Crystal  Symmetry  Theory  Density [g/cm³]  Energy above competing phases [meV/atom]  Cohesive energy [eV/atom]
Ge1 H1 Mg1 Y1  P-6m2  DFT (r2SCAN)  4.59  95  3.61